Task: estimate the DFT-PBEsol result for SiGe (Pmma) (uniaxial strain ∥ [001]: -0.8%).
Answer: lowest optical phonon at the zone centre (negative if imaginary) 92.11 cm⁻¹

Q: What does GW (G0W0 from LDA) give for barium selenide (P6₃/mmc) (under a pressure of 0.5 GPa, starting symmetry P63/mmc)?
A: The computed smallest direct gap is 2.871 eV.
Measurements on BaSe (NaCl structure, Fm-3m) at ambient pressure find a smallest direct gap of 3.66 eV (2 K, at X).

Q: What does DFT (LDA) give for In₂Au₂SSe₃ (C2)?
A: The density is 7.650 g/cm³, the mean distance to the nearest neighbour is 2.453 Å, the lattice constant a is 12.07 Å, the lattice constant b is 6.029 Å, the lattice constant c is 5.977 Å and the β of the conventional cell is 117.0 °.

Q: What does DFT (r2SCAN) give for Co₄GeTi (P-6m2) (at p = 20 GPa)?
A: The density of states within about 0.2 eV of the Fermi level is 0.801 states/eV per atom.

Q: What does SevenNet-l3i5 (machine-learned potential) give for SnAgCe (P6₃mc)?
A: The formation energy is -0.49 eV per atom.

Q: What does DFT-PBE give for Zr2GeSiO8 (I-4) (-3% biaxial strain in the (001) plane)?
A: The energy relative to the unstrained cell is 27.27 meV/atom and the mean in-plane stress, positive in tension is -14.29 GPa.

Q: What does LAK give for Fe₄SeTe₃ (P4mm) (remark: doubtful: it includes the strain energy of another functional's geometry)?
A: The formation energy is 0.10 eV per atom.

Task: estimate the PET-OMat-S (machine-learned potential) result for ScAg3C (Pm-3m).
Answer: lowest optical phonon at the zone centre (negative if imaginary) 46.21 cm⁻¹

Task: estimate the PBE0@PBE result for AlGaLi₂O₄ (C2/m).
Answer: computed smallest direct gap 7.212 eV

Task: estimate the DFT (r2SCAN) result for Cd₄TeSe₂S (P-42m).
Answer: shear modulus (Hill average) 14.92 GPa, Young's modulus (Hill average) 40.74 GPa, elastic constant C11 61.89 GPa, elastic constant C12 44.67 GPa and elastic constant C13 44.90 GPa

Q: What does DFT-PBEsol give for alpha-tungstic oxide (P4/nmm) (under biaxial strain of +1.5% in the (001) plane)?
A: The strain normal to the (001) plane is -1.105 %.

Q: What does PBE+D3(BJ) give for BiPTe (P3m1)?
A: The volume is 26.8 Å³ per atom.

Task: estimate the DFT-PBE result for PbSiGe₂ (P3m1) (under biaxial strain of -2% in the (11-20) plane).
Answer: computed band gap 0.00 eV

Task: estimate the DFT-PBEsol result for AlBN₂ (P-4m2) (under biaxial strain of -1% in the (110) plane).
Answer: hole mass (harmonic mean over directions) 0.708 m_e, energy relative to the unstrained cell 2.429 meV/atom and mean in-plane stress, positive in tension -4.720 GPa

Q: What does DFT-PBE give for HZO (Cmmm)?
A: The formation energy is -3.48 eV per atom.

Task: estimate the DFT-PBEsol result for Sn₂Mn₃V₃ (Pm) (uniaxial strain ∥ [010]: -2%).
Answer: volume 13.9 Å³ per atom